{"formula": "gaseous RuH(iPr-amd)(CO)2⁻", "case": "doublet, anion of: dicarbonyl(N,N'-diisopropylacetamidinato)hydridoruthenium", "xc": "ωB97X-D3(BJ)", "Ru-H distance (center to ligand) [Å]": 1.616, "shortest Ru-N distance (center to ligand) [Å]": 2.190, "longest Ru-N distance (center to ligand) [Å]": 2.200, "Ru-C distance (center to ligand) [Å]": 1.840, "C-Ru-C angle [degrees]": 96, "smallest C-Ru-H angle [degrees]": 86}
{"formula": "pure-water hydrolysis of Si-O in Si(CH2OH)(OH)2-OSiH3, a cluster model of a low-κ film or a silane monolayer", "case": "associative pathway in pure water, 3 extra explicit H2O", "xc": "B3LYP-D4/C-PCM", "remark": "this method missed its lab check", "Gibbs energy rise at 25 °C (between the two points that set ωB97M-V's barrier) [kJ/mol]": 85.2}
{"formula": "Sr/Mo co-substituted Pca2₁ HfO2 (Sr on 3.12% of cation sites, Mo on 3.12% of cation sites)", "case": "zero external stress, random alloy modelled by one Hf30SrMoO64 SQS", "xc": "DFT-PBEsol", "mean static permittivity (at fixed strain)": 24.1, "static permittivity along the long axis a (at fixed strain)": 21.5, "static permittivity along b (at fixed strain)": 26.4, "static permittivity along the polar axis c (at fixed strain)": 24.5}
{"formula": "zinc-blende ZnSe", "case": "In incorporated on the Zn sublattice, charge +1, atom: Se with 3 Zn at 2.49 Å and 1 In at 2.59 Å, 2.6 Å from the defect", "xc": "PBEsol ΔSCF on r2SCAN geometries", "remark": "such values missed their lab check, which had only other elements", "core-level Se 3d binding-energy shift (relative to the perfect crystal) [eV]": 0.56}
{"formula": "3C-SiC", "sg": "F-43m", "case": "Sn on C's site, charge +2, 2 unpaired electrons, no free-carrier scattering", "xc": "HSE06 (partly with r2SCAN force constants) + T-matrix and Boltzmann transport", "remark": "the same calculation in r2SCAN missed its lab check on dopants that give free carriers; the defect's scattering is probably a little low; leaves out scattering by the defect's spin or reorientation; may not be converged in the phonon mesh; rough, as its electronic state depends on the k-points", "lattice thermal conductivity at 300 K (1e17 defects/cm³) [W/(m K)]": 536, "lattice thermal conductivity at 300 K (1e18 defects/cm³) [W/(m K)]": 499, "lattice thermal conductivity at 300 K (1e19 defects/cm³) [W/(m K)]": 358, "lattice thermal conductivity at 300 K (1e20 defects/cm³) [W/(m K)]": 152}
{"formula": "Sr/W co-substituted Pca2₁ ZrO2 (Sr on 3.12% of cation sites, W on 3.12% of cation sites)", "case": "zero external stress, random alloy modelled by one Zr30SrWO64 SQS", "xc": "DFT-PBEsol", "remark": "not checked against measurements", "theoretical band gap (counting any defect levels) [eV]": 2.53}
{"formula": "one additional N atom incorporated in an amorphous W2C matrix", "case": "single supercell, most stable site, W neighbour distances 2.05, 2.05, 2.06, 2.09, 2.13 Å, ZPE-uncorrected", "xc": "PBEsol on rescaled r2SCAN geometries", "remark": "not checked against measurements; a learned potential made the glass", "solution energy at the most stable site (per atom, from N2 gas) [eV]": -1.43}
{"formula": "Nb4N3", "sg": "#139", "case": "Fe diffusion by exchange with a vacancy, at a Nb lattice site with a paired Nb vacancy, rich limits bounded by the pure elements or by spontaneously forming vacancies, no competing compounds included", "xc": "optB86b-vdW on r2SCAN geometries", "remark": "the same calculation in r2SCAN missed its lab check; diffusion in real samples may be far faster", "activation energy of diffusion with equilibrium vacancies (Nb-rich) [eV]": 5.12, "activation energy of diffusion with equilibrium vacancies (N-rich) [eV]": 3.11}
{"formula": "bare Pt(111) substrate", "case": "ordered monolayer of the phosphonic acid C10H6F17O3P (R-PO(OH)2 → RPO3* + H2, R = 1H,1H,2H,2H-perfluorodecyl), 3 molecules per square nanometre, with 1 in the computational cell", "xc": "BEEF-vdW on rev-vdW-DF2 geometries", "remark": "not checked against measurements", "reaction energy per molecule (from the uncoated surface and the gas, negative if favourable) [eV]": -0.11, "work function of the uncoated surface [eV]": 5.92}
{"formula": "Mo3Al", "sg": "Pm-3n", "case": "Cr3Si-type structure, in shear on (001) along [010], other stresses relaxed", "xc": "DFT-PBEsol", "remark": "not checked against measurements", "engineering shear strain at the peak stress [%]": 31.5}
{"formula": "interstitial Zn near the a-SiO2/a-InGaZnO4 interface (model 2)", "case": "host a-SiO2, depth from interface 1: 0.7 Å, bonded neighbors: 4 O at q = +2, 4 O at q = 0", "xc": "DFT-HSE06", "remark": "one site in one model", "net spin moment (charge state +2) [μB]": 0.00, "length of the Zn atom's shortest bond, to O (charge state +2) [Å]": 1.878, "intrinsic atomic orbital (IAO) charge of the Zn atom (charge state +2) [e]": 1.53}
{"formula": "amorphous HfSiO4 network", "case": "reaction Si-O + NH3 → Si-NH2 + H-O of one molecule with one Si-O bond, bond with min. E_TS among those tested", "xc": "PBE0-D3(BJ) on r2SCAN+rVV10 geometries", "remark": "barely checked against measurements; a learned potential made the glass; probably about 0.2 eV too low, to judge by coupled cluster on molecules; the search is unsure in glasses with a metal; the attacked bond doesn't fully break; includes the molecule's move from another atom, where it may react more easily", "activation barrier (from the molecule's lowest state beside the bond) [eV]": 1.68}